1. a-GaZnO (Ga:Zn = 2:1), Ga atom (bonded to 4 O; to 5 O without the defect; 2.28 Å from the defect) at an O vacancy (charge +2; the missing O was bonded to 2 Ga and 1 Zn; nearest metals Ga at 2.3 Å, Zn at 2.3 Å, Ga at 2.4 Å, Ga at 3.1 Å and Ga at 3.4 Å): HSE06 on r2SCAN geometries (remark: such values missed their lab check; a learned potential made the glass) ⁷¹Ga quadrupolar coupling constant C_Q -20.6 MHz